- LiF (100), ligand transfer F* + Htfac → tfac* + HF (tfac = trifluoroacetylacetonate), which hands tfac to a top Li atom (originally bonded to 5 F), 1.18 nm² cell: HSE06-D3(BJ)//r²SCAN+rVV10 (remark: not checked against measurements; includes a rearrangement after desorption; the ligand ends on another atom) E_des(product) -0.28 eV
- Si(100)-(2×1), with one H on each dimer atom, reaction Si-H* + Sb(NMe2)3 → Si-Sb(NMe2)2* + HNMe2 (ligand exchange on a hydrogen-ended surface), 1.18 nm² cell: ωB97M-V//r²SCAN+rVV10 (remark: not checked against measurements; includes a rearrangement after desorption) energy required to desorb the gaseous product -0.26 eV
- clean platinum (111) surface, reaction F* + SiF3* → SiF4 (ligand's removal by a reducing agent's fragment; following SiF4 → SiF3* + F*; the grafted Si is bonded to one Pt of the surface), 1.07 nm² cell: RPBE//r²SCAN+rVV10 (remark: not checked against measurements; includes a rearrangement after desorption; its electronic state is in doubt) energy required to desorb the gaseous product -1.62 eV
- bare α-quartz SiO₂(0001) closed by siloxane bridges, etch step (*O)3SiF + HF(g) + H2O(g) → (*O)2SiF2 + *OH + H2O(g) (HF breaking the Si-O back bond, with H2O as the proton's relay; once the site has reacted with 1 HF), 1.44 nm² cell: HSE06-D3(BJ)//r²SCAN+rVV10 (remark: not checked against measurements; a better way to the gas may need less) E_des of the gaseous product 0.48 eV
- a-InGaZnO₄ with 6.9 OH/nm², etch step *Zn + *OH + HF(g) → *Zn-F + H2O(g) (HF turning OH into H2O, with its F going to Zn), 1.16 nm² cell: rev-vdW-DF2//r²SCAN+rVV10 (remark: not checked against measurements; a better way to the gas may need less; one patch of a glass that a learned potential made; the surface is metastable, as it has a lower form) E_des(product) 1.38 eV
- Ru(10-10) with 1.1 F per nm² on its terrace, etch step *RuO + *F → RuOF(g) (the Ru is an adatom, and takes F from the terrace), 0.92 nm² cell: rev-vdW-DF2//r²SCAN+rVV10 (remark: not checked against measurements; its electronic state is in doubt; r2SCAN+rVV10's magnetism here may be an artefact; the open-shell product is less sure; the product is barely a minimum) E_des(product) 5.55 eV
- (110)-oriented InP with a clean surface, etch step *PH2 + *PH → *P + PH3(g) (PH3 forming from PH2 and a neighbouring PH; once the site has reacted with 3 HF), 1.47 nm² cell: r²SCAN+rVV10 (remark: not checked against measurements; a better way to the gas may need less; the reference surface relaxed to a lower form) E_des(product) 1.09 eV
- β-Si3N4(0001) with 6.0 OH and 6.0 NH per nm², etch step (*N)2(*NH)Si(OH) + HF(g) + NH3(g) → (*N)(*NH)SiF(OH) + *NH + NH3(g) (HF breaking the Si-N back bond (to *N), with NH3 as the proton's relay), 1.50 nm² cell: rev-vdW-DF2//r²SCAN+rVV10 (remark: not checked against measurements; a better way to the gas may need less; the surface is metastable, as it has a lower form) E_des of the gaseous product 0.37 eV